Calculated properties

According to RPBE, the Al_Ge-N_Ge complex in alpha-Ge (exp. lattice, q = 0, C3v) has a defect bond length d_N-Al from a single-k-point calculation in the 64-site supercell of 2.000 Å.